O_i near the a-HfO₂/a-In₃GaZn₂O₈ interface, 1.8 Å into the amorphous In3GaZn2O8 from interface 1, bonded to 1 Hf + 1 In + 1 O at charge +2, bonded to 2 Hf + 1 Zn at charge -2 | TASK (remark: one site in one model; shallow levels aren't counted; its depth differs with its charge) | equilibrium charge state for E_F = E_VBM of a-In₃GaZn₂O₈: 0.00 e | stable charge state with the Fermi level at the conduction band minimum of a-In₃GaZn₂O₈: -2 e